Calculated properties

HSE06 with spin-orbit coupling where it matters, over all directions predicts that wakefieldite (YVO4) has an electron effective mass m* of 1.16 mₑ.

HSE06 with spin-orbit coupling where it matters, over all directions predicts that Bi3NbO7 (space group C2221) has an electron effective mass m* of 0.78 mₑ.

HSE06 with spin-orbit coupling where it matters, over all directions predicts that Ba3La4O9 (space group R3) has an electron effective mass m* of 0.59 mₑ.

r²SCAN+rVV10 predicts that ZnSiF6 (space group R-3) has an electron effective mass m* of 0.57 mₑ.

r²SCAN+rVV10 predicts that ZnSnAsP (space group I212121) has an electron effective mass m* of 0.07 mₑ.

r²SCAN+rVV10 predicts that Sm4O4Se3 (space group Amm2) has an electron effective mass m* of 0.24 mₑ.

HSE06 with spin-orbit coupling where it matters, over all directions gives BiInO3 (space group Pna21) an electron effective mass m* of 1.93 mₑ.

HSE06 with spin-orbit coupling where it matters, over all directions predicts that Cd2TeSe (space group P-4m2) (carriers: electrons) has an electron effective mass m* of 0.11 mₑ.

HSE06 with spin-orbit coupling where it matters, over all directions gives Cd2SiO4 (space group Pnma) an electron effective mass m* of 0.38 mₑ.

HSE06 with spin-orbit coupling where it matters predicts that Ti2SnO6 (space group P42/mnm) has an electron effective mass m* of 1.16 mₑ.

HSE06 with spin-orbit coupling where it matters, over all directions predicts that MgZnO2 (space group P3m1) has an electron effective mass m* of 0.31 mₑ.

HSE06 with spin-orbit coupling where it matters, over all directions predicts that LuScN2 (space group R-3m) has an electron effective mass m* of 0.23 mₑ.

HSE06 with spin-orbit coupling where it matters, over all directions gives GaTa3O9 (space group C2/c) an electron effective mass m* of 2.19 mₑ.

r²SCAN, without spin-orbit coupling, over all directions gives Ca3Al2O6 (space group I4/mmm) an electron effective mass m* of 0.76 mₑ.

r²SCAN predicts that GaAl2N3 (space group Cm) has an electron effective mass m* of 0.28 mₑ.

r²SCAN, without spin-orbit coupling, over all directions gives laurite (RuS2) an electron effective mass m* of 0.38 mₑ.